Simulation summary

1. HfZrO4 (Pc), Al on Hf's site next to N on O's site, polar orthorhombic phase, Hf and Zr in alternate (001) planes, charge +1, spin 1/2, on the O site with 2 Hf and 1 Zr at a mean 2.11 Å, about C1 symmetry, nucleus: O with 1 Al at 1.92 Å and 2 Zr at 2.05 to 2.14 Å, 2.66 Å from the atom with the most spin: r2SCAN on HSE06 geometries (remark: in a test radical the isotropic part was over 25% off the all-electron value) ¹⁷O A_iso -6.76 MHz, ¹⁷O dipolar hyperfine coupling T (A∥ = a_iso + 2T) -3.69 MHz
2. non-crystalline In–Ga–Zn oxide with [In]:[Ga]:[Zn] = 2:1:3, O atom (bonded to 1 Ga and 3 Zn at 1.90 to 2.11 Å), quenched structure 3, no defects: LAK on r2SCAN geometries (remark: such values missed their lab check; a learned potential made the glass) oxygen-17 quadrupolar coupling C_Q -1.65 MHz
3. Re interstitial in a-Cu50Zr50, largest interstitial voids as initial sites, relaxed, arithmetic mean over sites: DFT (r2SCAN) (remark: this method missed its lab check; a learned potential made the glass; single hops understate the barrier to diffusion) activation energy of the lowest-barrier elementary jump 0.82 eV
4. B-site-doped BP (F-43m) with 6.7×10²⁰ Be atoms per cm³ (1.56% of that sublattice), periodically repeated neutral dopants, lattice constants fixed at the undoped r2SCAN values, no SOC: LAK on r2SCAN geometries (remark: not checked against measurements) free-hole density normalized to the dopant density (p/N_dop) 1
5. hydroxylated monoclinic HfO2 (-111) facet with 2.3 terminal OH and 2.3 μ-OH groups per nm², C atom (in C12H29N3Ta; bonded to 3 H and C; one of 7 alike) of the adsorbed product of the step O-H* + Ta(NtBu)(NEt2)3 → O-Ta(NtBu)(NEt2)2* + HNEt2, areal coverage of 0.76 per square nanometer: r2SCAN ΔSCF on r2SCAN+rVV10 geometries (remark: not checked against measurements; the product may have lower forms) core-level C 1s binding-energy shift (relative to C bonded to 3 H and C in gaseous Ta(NtBu)(NEt2)3, C-C 1.53 Å) 0.23 eV, initial-state part of the C 1s shift (relative to C bonded to 3 H and C in gaseous Ta(NtBu)(NEt2)3, C-C 1.53 Å) 0.90 eV, final-state (screening) part of the C 1s shift (relative to C bonded to 3 H and C in gaseous Ta(NtBu)(NEt2)3, C-C 1.53 Å) -0.67 eV
6. HI(ads) → H(ads) + I(ads) on Ir(111) at 13.6 nm⁻² F precoverage, surface cell area 1.03 nm²: harmonic transition-state theory on RPBE//rev-vdW-DF2 (remark: any barrier to entering the layer is left out) log10 of the reactive sticking coefficient at 300 °C, neglecting site blocking by the layer -1.0
7. alpha-AlF3 (01-12), 6-fold coordinated site, reaction AlH3* → Al vacancy + AlH3(g) at a top Al atom (originally bonded to 6 F), 1.92 nm² surface cell: ωB97M-V//r2SCAN+rVV10 (remark: not checked against measurements) energy required for desorption of the etch product 4.23 eV
8. α-cristobalite SiO2(101) with 4.9 single silanols per nm², reaction O-AlMe2* + MeNH2 → O-AlMe(NHMe)* + CH4 (co-reactant's ligand exchange; following O-H* + AlMe3 → O-AlMe2* + CH4; the grafted Al is bonded to one O and one OH of the surface), 1.63 nm² cell: rev-vdW-DF2//r2SCAN+rVV10 (remark: not checked against measurements) E(separated products) − E(separated reactants) at the best site found -1.27 eV, reaction energy ΔE_r before product desorption, referenced to the separated reactants -0.55 eV
9. N vacancy near the interface of SiO2 on the polar faces of GaN, 3.2 Å into the GaN from interface 2, the N face, (000-1), of GaN against SiO2, at a site bonded to 4 Ga, Fermi level at the VBM of GaN, against N2 molecules: hybrid DFT (HSE06) (remark: one site in one model; not checked against measurements) E_f (q = +1) 0.82 eV, E_f (q = 0) 3.85 eV, E_f (q = -1) 6.77 eV
10. gaseous CF3CH2, name: 2,2,2-trifluoroethyl radical: binary-encounter-Bethe (BEB) theory on G0W0 levels//ωB97X-D3(BJ) (remark: not checked against measurements) ⟨σ_ion v⟩ for Maxwellian electrons at kT_e = 2 eV 4.3e-17 m³/s, ⟨σ_ion v⟩ for Maxwellian electrons at kT_e = 3 eV 4.9e-16 m³/s, ⟨σ_ion v⟩ for Maxwellian electrons at kT_e = 5 eV 4.5e-15 m³/s, ⟨σ_ion v⟩ for Maxwellian electrons at kT_e = 10 eV 3.3e-14 m³/s
11. TeZn (F-43m), mode I cleavage on (100), interlayer spacing 1.53 Å at the cut, Zn termination on one face and Te on the other: DFT (r2SCAN) (remark: on a k-mesh that may miss the band edges) calculated band-gap energy at an unrelaxed cleavage opening of 1.05 Å 0.22 eV, calculated band-gap energy at an unrelaxed cleavage opening of 1.4 Å 0.00 eV, calculated band-gap energy at an unrelaxed cleavage opening of 1.9 Å 0.00 eV, calculated band-gap energy at an unrelaxed cleavage opening of 2.6 Å 0.00 eV, calculated band-gap energy at an unrelaxed cleavage opening of 3.6 Å 0.00 eV
12. zinc-blende InP (F-43m), Co on In's site, in its lowest form at each charge: DFT (r2SCAN) charge-state -1 relaxation volume, Fermi level pinned to the valence band edge -17.9 Å^3, relaxation volume ΔV_rel of the -1 charge state, Fermi energy at the conduction band edge -31.6 Å^3, formation energy shift per percent of tensile biaxial (001) strain, q = -1, at E_F = E_V 69 meV/%, ∂E_form/∂ε for [110] uniaxial loading with free lateral relaxation, tensile strain positive, charge -1, Fermi energy at the VBM 35 meV/%
13. a Si dangling bond (backed by three C) near the interface of SiO2 on 4H-SiC(11-20), 0.8 Å into the 4H-SiC from interface 1, total charge 0, reaction: Si-H + H2O → Si-OH + H2: r2SCAN+rVV10 + transition-state theory with a kT/h prefactor (remark: one path at one site in one model; more than one step, with one saddle converged; the reactants have a lower arrangement; not checked against measurements) log10 of the zero-point-energy-corrected forward reaction frequency in Hz (s⁻¹) at 125 °C -5.4, log10 of the zero-point-energy-corrected forward reaction frequency in Hz (s⁻¹) at 400 °C 2.3
14. oxygen interstitial defect in amorphous In-Ga-Zn oxide of metal composition In:Ga:Zn = 5:1:6, site adopting a peroxide structure at charge 0, where one O sits 1.97 and 1.99 Å from two Zn and the other 2.15 and 2.24 Å from two In: hybrid DFT (HSE06) (remark: a learned potential made the glass; not checked against measurements, and a related check on crystals missed; a single hole may be bound too weakly; one site in one model; includes a lasting rearrangement of the glass; a lower form of another sort isn't counted) (-1/-2) double acceptor level below the conduction band 1.32 eV, (-1/-2) double acceptor level above the valence band 0.90 eV
15. pristine Co(0001), surface Co atom (bonded to 9 Co, and to C and N of the adsorbate; 0.1 Å below the adsorbate-free surface's top heavy atom) beside intact adsorbed benzotriazole, areal coverage of 1.19 per square nanometer: PBEsol ΔSCF on r2SCAN+rVV10 geometries (remark: its lab check passed, but had no case like this; about the mean of a spin-split line) XPS chemical shift of Co 2p3/2 from the substrate component -0.24 eV
16. H-Ge(100) surface (2×1, 1 H on each dimer atom), etch step (*Ge)2(*GeH)Ge(NH2) + H2O(g) → (*Ge)2Ge(NH2)(OH) + *GeH2 (H2O breaking the Ge-Ge dimer bond), 1.28 nm² surface cell: r2SCAN+rVV10 (remark: so low a frequency is only rough) lower bound on the imaginary frequency of the transition state 128 cm⁻¹
17. elementary step SiH3CH3(ads) → SiH2CH3(ads) + H(ads) on CsCl-structured RuSi(110) terminated by both Ru and Si, at CH3 precoverage of 8.2 nm⁻², surface cell area 0.97 nm²: optB88-vdW//rev-vdW-DF2 (remark: not checked against measurements; the surface itself rearranges; the layer rearranges into a higher form than its reference, and a lower one may exist) energy change of the surface reaction, each species adsorbed on its own -0.27 eV
18. 3C-SiC (F-43m), interstitial Pt, charge +2, no free-carrier scattering: r2SCAN + T-matrix and Boltzmann transport (remark: this method missed its lab check on dopants that give free carriers; the defect's scattering is probably a little low; may not be converged in the phonon mesh; rough, as it's largely extrapolated to long waves) phononic thermal conductivity at 300 K with 1 × 10²¹ defects per cubic centimetre 33.7 W/mK
19. BN (F-43m), point defect H_N, neutral, H relaxed off-center: hybrid DFT (HSE06) (remark: from a small supercell, whose images affect the defect strongly; rough, as a distortion around the defect is nearly unstable) on-site IFC of H (softest axis) 4.5 eV/Å², middle eigenvalue of the on-site force-constant matrix of H 4.5 eV/Å², H self-force constant along the stiffest principal axis 36.7 eV/Å²
20. beta-N4Si3 (P63/m), point defect Zn_i, uncharged defects, mean over crystal directions: r2SCAN + T-matrix and Boltzmann transport (remark: this method missed its lab check; this method makes the pure crystal's conductivity far too high; a defect's relative effect may be much too large; rough, as an atom is too loosely held to be harmonic) threshold defect concentration (10% decrease in lattice thermal conductivity κ_lat, 300 K) 9.6e+18 per cm³, threshold defect concentration (50% decrease in lattice thermal conductivity κ_lat, 300 K) 1.5e+20 per cm³
21. step Ru(acac)3* → Ru(acac)2* + acac* on the (10-15) face of ruthenium precovered by 5.9 NH adsorbates per nm², 1.69 nm² cell, acac: acetylacetonate: r2SCAN+rVV10//rev-vdW-DF2 (remark: the same calculation in rev-vdW-DF2 missed its lab check on clean surfaces' barriers; the layer rearranges into a higher form than its reference, and a lower one may exist; the search may have missed a lower arrangement of the layer; the clean surface was searched harder than the layer) TS energy shift, covered minus clean surface, gas-referenced 3.00 eV
22. HfAl2O5 glass, one Kr atom, most stable location in one simulation box, center-to-nearest-atom distance in undisturbed glass: 2.09 Å, shortest contact: Kr···O 2.62 Å: PBE0-D3(BJ) on r2SCAN+rVV10 geometries (remark: not checked against measurements; a learned potential made the glass; bonds of the glass change) energy of solution from the gas phase (negative if energetically favourable) 2.58 eV
23. alpha-GeSe (Pnma), point defect Bi_Se: hybrid DFT (HSE06) (remark: a charge may not be stable; a further charge may be stable; not checked against measurements) most positive stable charge state 1 e
24. anatase TiO2 (I41/amd), Al on Ti's site next to interstitial H, charge +1, spin 1/2, about Cs symmetry, nucleus: Ti with 6 O at 1.87 to 2.35 Å, 2.35 Å from the atom with the most spin: PBEsol on HSE06 geometries (remark: a lower, rearranged state exists) isotropic HFCC of titanium-47 1.26 MHz, A_dip(⁴⁷Ti) (A∥ = A_iso + 2A_dip) -0.03 MHz, ⁴⁷Ti quadrupolar coupling constant 28.7 MHz, net spin within the atom's Voronoi cell -0.009 electrons